Simulation summary

compound & functional & remark & lg(k_fwd/s⁻¹) at 200 °C & lg(k_fwd/s⁻¹) at 300 °C & lg(k_fwd/s⁻¹) at 400 °C & common logarithm of the rate constant of the back reaction in s⁻¹ per site, at 300 °C and unit coverages \\
\hline
RuO(OH)* → RuO2* + H* on Ru(0001) & harmonic transition-state theory on r2SCAN+rVV10//rev-vdW-DF2 & the same calculation in rev-vdW-DF2 missed its lab check on barriers & 3.2 & 5.0 & 6.2 & 3.9 \\